| Crystal | Space group | System | Functional | Average nearest-neighbor distance ⟨dNN⟩ [Å] | Extent of the slab's atomic coordinates along the surface normal [Å] | min. internuclear distance [Å] |
|---|---|---|---|---|---|---|
| monoclinic Au1 Cd1 Cs2 O1 | P21/m, No. 11 | (010) slab, 4.9 Å thick | r2SCAN meta-GGA | 2.445 | 3.370 | 2.046 |
| tetragonal Al4 Cu1 | I4/mmm, No. 139 | (110) slab, 8.0 Å thick | r2SCAN meta-GGA | 2.634 | 6.148 | 2.483 |